Calculated properties

R3m-phase InGaZnO$_4$ doped on the Zn site at Mn/(Mn + Zn) = 11.1 at.% (1.4×10²¹ Mn atoms/cm³) (Ga/Zn layer-ordered crystal, periodic neutral dopants, pristine r2SCAN cell, no SOC) was studied in r²SCAN (remark: not checked against measurements; the valence band edge is ill-defined), where its calculated mean energy of the lowest majority-spin Mn d level in the gap (above the valence band edge) equals 0.42 eV, its calculated bottom of the lowest majority-spin Mn d level in the gap (above the valence band edge) equals 0.40 eV, its calculated top of the lowest majority-spin Mn d level in the gap (above the valence band edge) equals 0.45 eV, its filling of the lowest majority-spin Mn d level in the gap equals 100 % and its share on Mn of the lowest majority-spin Mn d level in the gap equals 73 %.